Simulation summary

At the r2SCAN's bands fitted to HSE06's (with spin-orbit coupling) level, tetradymite-type Bi2Te2Se (space group R-3m) (temperature: 600, bands: hse06, carriers: electrons, doping: 19) shows a band gap of the bands used, in HSE06 with spin-orbit coupling of 0.27 eV.
At the r²SCAN level, PbCaLi (space group P-6m2, No. 187) shows a bulk modulus of 33 GPa.
At the r²SCAN level, LaVN3 (space group C2/m) shows a density of 5.76 g/cm³, an energy above competing phases of 144 meV/atom and a cohesive energy of 5.76 eV/atom.
At the r²SCAN level, Ti2AlN (space group P63/mmc) shows a formation energy of -1.28 eV per atom.
At the r2SCAN+rVV10 level, ScAsS (space group Pnma) shows a net magnetic moment of 0.00 μB per atom.
At the r²SCAN level, Mn<sub>3</sub>OF<sub>5</sub> (space group Cmmm, No. 65) (temperature: 300) shows a share of the heat-carrying phonons' scattering that is by four-phonon collisions at 300 K by the Boltzmann equation in r2SCAN of 10.8 % and a free path beyond which half of the heat is carried at 300 K by the Boltzmann equation in r2SCAN of 13.1 nm.
At the r2SCAN+U level, Cr<sub>2</sub>MnO<sub>8</sub> (space group Pnnm, No. 58) shows a formation energy of -1.61 eV per atom.
At the Boltzmann equation in r2SCAN+rVV10 level, AlHg<sub>2</sub>CuTe<sub>4</sub> (space group I-4, No. 82) (temperature: 300) shows a mean lattice thermal conductivity in r2SCAN with dispersion forces at 300 K of 1.18 W/(m K), a lattice thermal conductivity in its worst direction at 300 K by the Boltzmann equation in r2SCAN of 1.14 W/(m K), a ratio of the best direction's lattice thermal conductivity to the worst's at 300 K by the Boltzmann equation in r2SCAN of 1.10, a mean width of the phonons, as a share of their frequency, at 300 K by the Boltzmann equation in r2SCAN of 4.20 % and a share of the lattice thermal conductivity that is tunnelling between modes at 300 K by the Boltzmann equation in r2SCAN of 5.82 %.
According to optB86b-vdW, LiSb4Te7 (space group P-3m1) has a volume of 30.8 Å³ per atom.
At the r²SCAN level, the Y<sub>4</sub>C<sub>5</sub>(110) surface (space group Pbam, No. 55) shows a work function of 3.55 eV.
According to at 0 K, r2SCAN+rVV10, Al<sub>2</sub>CTe (space group I-42d, No. 122) has a largest clamped Pockels coefficient r of 0.79 pm/V, a clamped n³r in the best direction of 19.1 pm/V and a largest clamped n³r over the permittivity along the field of 1.61 pm/V.
According to r2SCAN+rVV10, ZnCdMg<sub>2</sub>Se<sub>4</sub> (space group I-42m, No. 121) (temperature: 300) has a lattice thermal conductivity in its best direction at 300 K by the Boltzmann equation in r2SCAN of 7.64 W/(m K), a mean lattice thermal conductivity with one isotope of each element at 300 K by the Boltzmann equation in r2SCAN of 7.44 W/(m K), a share of the heat-carrying phonons' scattering that is by four-phonon collisions at 300 K by the Boltzmann equation in r2SCAN of 16.5 %, a free path beyond which half of the heat is carried at 300 K by the Boltzmann equation in r2SCAN of 118.9 nm, a lattice thermal conductivity along a at 300 K by the Boltzmann equation in r2SCAN of 7.64 W/(m K) and a lattice thermal conductivity along b at 300 K by the Boltzmann equation in r2SCAN of 7.64 W/(m K).
At the GGA-PBEsol level, Nb5N6 (space group P63/mcm) shows a resistivity at 300 K of a square wire 8 nm wide of 101.2 μΩ cm.
At the r²SCAN level, Zr<sub>2</sub>Hf<sub>2</sub>N<sub>3</sub> (space group C2/m, No. 12) shows a ratio of the second-greatest to the greatest of the three principal plasma energies of 0.85, a share of sunlight that a flat surface absorbs of 40 %, a transmittance of daylight through a film 10 nm thick of 23 %, a plasmonic quality −ε1/ε2 at 633 nm of 0.15, a reflectance at 633 nm of 60 % and a contrast of the reflectance between polarisations at 633 nm of 4 points.
At the AMSET (on r2SCAN's bands) level, LaSbS<sub>3</sub> (space group P2<sub>1</sub>/c, No. 14) shows a mobility of electrons in the photodiode of 7.1 cm²/(V s) and a mobility of holes in the photodiode of 17.5 cm²/(V s).
According to r²SCAN, V<sub>2</sub>LiN<sub>3</sub> (space group C2/m, No. 12) has a volume of 8.3 Å³ per atom.